Crystal	Space group	Theory	ΔEf [eV atom⁻¹]
europium iridium indium germanide EuIr4In2Ge4	I-42m, #121	r²SCAN	-0.6
calcium zinc sulfide Ca3ZnS4	P-43m, #215	r²SCAN	-1.8